First-principles data

Compound & Case & Functional & Hirshfeld charge on the Rh in the first reactant [e] & N-N distance (reacting bond in the second reactant) [Å] & N-N Mayer bond order (reacting bond in the second reactant) & Hirshfeld charge on the N at the reaction site in the second reactant [e] \\
\hline
gas-phase oxidative addition Rh(acac)(cod) + N2H4 → Rh(acac)(NH2)2(cod) & acac: acetylacetonate, cod: 1,5-cyclooctadiene & ωB97X-D3(BJ) & 0.34 & 1.42 & 1.08 & -0.23 \\